According to DFT (PBEsol), CsHgGaF6 (P312) (remark: doubtful: two programs disagree under PBEsol) has a hole effective mass (harmonic mean over directions) of 8.669 mₑ.
According to r2SCAN meta-GGA, Ca2MgAu2 (Immm) has a lowest zone-center optical phonon frequency (negative if imaginary) of 56.19 1/cm.